Calculated properties

| Formula | Symmetry | Case | Functional | Remark | γ_surf [J/m2] |
|---|---|---|---|---|---|
| Lu2GeO5 | C2/c | (001) surface | r2SCAN meta-GGA | - | 1.20 |
| Bi4Rh | Im-3m | (211) surface | r2SCAN meta-GGA | perhaps lowered by a distortion | 0.00 |
| Ce2La2O7 | Fd-3m | (331) surface | r2SCAN+rVV10 | may be polar | 1.24 |
| Al3CuPN5 | I-42m | (102) surface | r2SCAN+rVV10 | - | 3.47 |